tetragonal spinel Cu2GeO4 was studied in r²SCAN+U with independent particles and r²SCAN+U's gap, at long wavelengths, where its independent-particle birefringence Δn in the long-wavelength limit equals 0.288 and its index of refraction n(λ → ∞) at the independent-particle level equals 2.18.